{"compound": "ordered Sc0.5Ga0.5N", "space_group": "R-3m, rhombohedral", "system": "+1.6% uniaxial strain along [11-20]", "method": "evGW0@r2SCAN", "calculated bandgap energy [eV]": 2.76}
{"compound": "HgGaAlTe3Se", "space_group": "P1, triclinic", "method": "PBE0", "calculated bandgap energy [eV]": 2.23}
{"compound": "Al5NP4", "space_group": "Imm2, orthorhombic", "method": "B3LYP", "calculated bandgap energy [eV]": 1.92}
{"compound": "Ti4ZnInO2", "space_group": "P-6m2, hexagonal", "method": "hybrid DFT (HSE06)", "calculated bandgap energy [eV]": 0.00}
{"compound": "TeSe3O", "space_group": "P1, triclinic", "system": "+2% biaxial strain in the (010) plane", "method": "hybrid DFT (HSE06)", "calculated bandgap energy [eV]": 2.10}
{"compound": "SnSi5", "space_group": "I-4m2", "method": "DFT (r2SCAN)", "calculated bandgap energy [eV]": 0.46}
{"compound": "YGaAl3N5", "space_group": "Imm2, orthorhombic", "system": "on the lattice of InGaAl3N5", "method": "DFT (PBEsol)", "calculated bandgap energy [eV]": 2.07}
{"compound": "ordered PbS0.25Se0.5Te0.25", "space_group": "P2/m, monoclinic", "method": "optB88-vdW", "calculated bandgap energy [eV]": 0.43}
{"compound": "ordered Ta0.5Nb0.5VN2", "space_group": "Pmm2, orthorhombic", "method": "hybrid DFT (HSE06)", "calculated bandgap energy [eV]": 0.00}
{"compound": "NiAs-type NbS", "system": "-2% uniaxial strain along [1-100]", "method": "r2SCAN+SOC", "calculated bandgap energy [eV]": 0.00}
{"compound": "Pb3Zn2Se2Te3", "space_group": "R3m, rhombohedral", "system": "on the lattice of Hg3Zn2Se2Te3", "method": "LDA+U", "remark": "doubtful: the gap is so narrow that the bands may be crossed or inverted", "calculated bandgap energy [eV]": 0.07}
{"compound": "CuGePS", "space_group": "R3m, rhombohedral", "system": "on the lattice of CuGePSe", "method": "MS2", "calculated bandgap energy [eV]": 0.00}
{"compound": "SiC", "space_group": "P-6m2, hexagonal", "system": "at 3 GPa", "method": "r2SCAN+rVV10", "calculated bandgap energy [eV]": 1.71, "lab value": "SiC (hexagonal, P63mc) at ambient pressure: band gap = 3.26 eV"}
{"compound": "Ir3InAl2", "space_group": "P4/mmm", "system": "on the lattice of Ni3InAl2", "method": "DFT (r2SCAN)", "calculated bandgap energy [eV]": 0.00}
{"compound": "TlScF6", "space_group": "R-3", "system": "at 10 GPa", "method": "MN15-L", "calculated bandgap energy [eV]": 5.09}
{"compound": "GeS2", "space_group": "Fdd2, orthorhombic", "method": "r2SCAN+SOC", "calculated bandgap energy [eV]": 2.81, "lab value": "GeS2 (phase not stated): band gap = 3.4 eV"}